DFT results

When ZrOTe in P4/nmm is calculated with DFT-HSE06, the calculated band gap is 1.36 eV.

We ran DFT-r2SCAN on the (001) surface plane of Zr<sub>15</sub>TaO<sub>32</sub> in I222, no. 23 and found that its surface energy is 1.36 J/m².

We ran DD-r²SCANH with spin-orbit coupling on Ba<sub>3</sub>Sn<sub>2</sub>O<sub>7</sub> in I4/mmm, no. 139 and found that its excess of the least direct gap over the band gap by DD-r2SCANH is 0.26 eV.

We ran DFT-r2SCAN on Fe<sub>i</sub> in monteponite (cadmium monoxide) and found that its volume that one added Fe atom takes up is 28.6 Å³ and its change of the cell's net moment with one Fe atom added is 4.06 μB.

We ran r²SCAN+rVV10, without spin-orbit coupling, averaged at 300 K, over all directions on RbY<sub>2</sub>AgS<sub>4</sub> in Cmcm, no. 63 and found that its mean hole mass is 0.88 mₑ.

We ran DFT-HSE06 on iron arsenide sulfide in P2<sub>1</sub>/c, no. 14 and found that its calculated least direct gap is 1.65 eV and its calculated band gap with spin-orbit coupling is 1.27 eV. In experiments on it, the band gap is 0.78 eV.

We ran DFT-r2SCAN on the (001) surface plane of NbMo<sub>4</sub>Si<sub>3</sub> in I4/mcm, no. 140 and found that its surface energy is 2.23 J/m².

When the (311) surface plane of Hf<sub>2</sub>Ir in Fd-3m, no. 227 is calculated with DFT-r2SCAN, the surface energy is 2.15 J/m².